{"compound": "a free-standing (001) film of 6 cation layers cut from polar orthorhombic (Pca21) HfO2", "system": "polar axis c, 1×2 cell, with 2 × (OH⁻ added on the positive face and H⁺ added on the negative face) per 52 Å² cell", "method": "r2SCAN+rVV10", "remark": "not checked against measurements", "interlayer relaxation between cation layers 1 and 2 relative to the bulk (numbered from the positive polar surface) [%]": -4.5, "interlayer relaxation between cation layers 2 and 3 relative to the bulk (numbered from the positive polar surface) [%]": -0.3, "interlayer relaxation between cation layers 3 and 4 relative to the bulk (numbered from the positive polar surface) [%]": -0.6, "interlayer relaxation between cation layers 4 and 5 relative to the bulk (numbered from the positive polar surface) [%]": 0.6, "interlayer relaxation between cation layers 5 and 6 relative to the bulk (numbered from the positive polar surface) [%]": 1.1}
{"compound": "freestanding Hf₀.₅Zr₀.₅O₂ membrane with (001) faces and 6 cation layers, derived from the tetragonal P42/nmc polymorph", "system": "orientation given in the axes of a 3.6 × 3.6 × 5.2 Å cell, Hf planes alternating with Zr planes, 1 HCl per surface, in-plane cell area 26 Å²", "method": "r2SCAN+rVV10", "remark": "not checked against measurements; the film left that phase as it relaxed, and what it became depends on the search", "interlayer relaxation between cation layers 1 and 2 relative to the bulk (numbered from the surface, averaged over both faces) [%]": 1.3, "interlayer relaxation between cation layers 2 and 3 relative to the bulk (numbered from the surface, averaged over both faces) [%]": 2.5, "interlayer relaxation between cation layers 3 and 4 relative to the bulk (numbered from the surface, averaged over both faces) [%]": 1.9}
{"compound": "slab model of the cubic ZrO₂ (110) surface (Fm-3m, free-standing, 7 cation layers)", "system": "unpassivated, symmetry enforced", "method": "r2SCAN+rVV10", "remark": "this method missed its lab check; keeps its phase only while its symmetry is held", "interlayer relaxation between cation layers 1 and 2 relative to the bulk (numbered from the surface, averaged over both faces) [%]": -22.2, "interlayer relaxation between cation layers 2 and 3 relative to the bulk (numbered from the surface, averaged over both faces) [%]": 13.3, "interlayer relaxation between cation layers 3 and 4 relative to the bulk (numbered from the surface, averaged over both faces) [%]": -3.2}